Simulation summary

Formula	Space group	Case	Functional	Remark	Electron affinity [eV]
Mg₄I₅Br₃	Cm, no. 8	sheet, 1-layer slab	PBE+D3(BJ)	-	2.68
PbSi2	P3m1	(11-20) surface, 4.2 Å film	DFT (PBE)	-	4.31
RbLuSe2	R-3m	(11-20) surface, 8.3 Å film	PBE+D3(BJ)	doubtful: the cell isn't fully relaxed	2.21
ScInAlN₃	P3m1, no. 156	(112̄0) face, d_slab = 6.2 Å	revPBE	-	3.73
GeBiSbTe₄	R3m, no. 160	sheet, 1-layer slab	optB88-vdW	doubtful	5.20
InAlO3	P63/mmc	(10-10) surface, 8.5 Å film	HSE06 hybrid DFT	-	3.86
WMo₂S₆	Cm, no. 8	sheet, layer count 3	optB88-vdW	doubtful	4.42
YbMg₂Sb₂	P3̄m1, no. 164	(0001) face, d_slab = 14.8 Å	DFT (PBEsol)	4f levels left out	2.82